First-principles data

Crystal	Space group	Case	Functional	Remark	Surface formation energy [J/m2]
MnCu2	P4/nmm	(110) surface	DFT-r2SCAN	-	1.5
NiFe2O4	Imma	(120) surface	DFT-r2SCAN	-	1.2
MnPdPt2	P4/mmm	(111) surface	DFT-r2SCAN	-	1.7
AlSrC2	No. 166	(11-26) surface plane	DFT-r2SCAN	perhaps lowered by a distortion	0.8
HfAl2Sr2O7	No. 113	(001) surface plane	DFT-r2SCAN	-	1.1
TiMgO2	No. 166	(10-17) surface plane	DFT-r2SCAN	perhaps lowered by a distortion	1.2
Cr7AlO12	No. 143	(10-12) surface plane	r2SCAN+U	-	1.7
RhV	No. 141	(001) surface plane	DFT-r2SCAN	-	2.5
Mn4CsAsTe3	No. 38	(001) surface plane	r2SCAN+rVV10	may be polar	0.3
Sc8MgK10GeS20	No. 3	(10-1) surface plane	DFT-r2SCAN	-	0.3
Cs2O	No. 225	(310) surface plane	DFT-r2SCAN	perhaps lowered by a distortion	0.1
WGe2	I4/mmm	(001) surface	DFT-r2SCAN	-	1.7
tetragonal Mo5Si3	I4/mcm	(321) surface	DFT-r2SCAN	-	2.6
BaO6	No. 15	(11-1) surface plane	DFT-r2SCAN	may be polar	0.2
GaCr8Mg2LiC4	No. 40	(001) surface plane	DFT-r2SCAN	-	1.4
VCo3Pd2	C2/m	(001) surface	DFT-r2SCAN	-	1.9